Simulation summary

- monoclinic In$_2$Al$_5$AsSb$_6$ (No. 8): PET-MAD-S 1.6 (machine-learned potential) isotropic shear modulus μ (Hill approximation) 26.08 GPa, polycrystalline Young's modulus (Hill) 66.66 GPa, Voigt-Reuss-Hill Poisson ratio ν$_{VRH}$ 0.278, estimated Vickers hardness (empirical correlation) 3.938 GPa, polycrystalline longitudinal sound velocity 4.273 km s⁻¹, v$_t$ (polycrystal) 2.369 km s⁻¹
- HfZr3 (P-6m2): PBEsol elastic-constant Debye temperature T$_D$ 247.0 K
- c-boron phosphide, (110) face, 4.8 Å thick film: PBEsol electron work function 5.9 eV
- orthorhombic Mn$_2$InB$_2$ (No. 65): PBEsol N(E) within ~0.4 eV of E$_F$ 0.730 states/eV per atom
- rhombohedral ordered Sc$_{0.5}$Ga$_{0.5}$N (No. 166), (10$\bar{1}$0) face, 3.6 Å thick film: PBEsol mean nearest-neighbour distance 1.973 Å, film thickness measured between the outermost atomic centers 2.459 Å, minimum nearest-neighbour distance 1.935 Å
- rhombohedral ordered Zn$_{0.75}$Cd$_{0.25}$Cl$_2$ (No. 166), two-dimensional structure, 1 ML: HSE06@PBE computed min. direct gap 5.776 eV
- C40 tantalum disilicide: LDA N(E) within ~0.2 eV of E$_F$ 0.369 states/eV per atom
- tetragonal BaFeCoAs$_2$ (No. 119): MACE-MPA-0 (machine-learned potential) isotropic shear modulus μ (Hill approximation) 33.93 GPa, polycrystalline Young's modulus (Hill) 90.15 GPa, elastic tensor component C$_{11}$ 143.1 GPa, elastic tensor component C$_{12}$ 48.77 GPa, elastic tensor component C$_{13}$ 76.18 GPa, elastic tensor component C$_{33}$ 101.5 GPa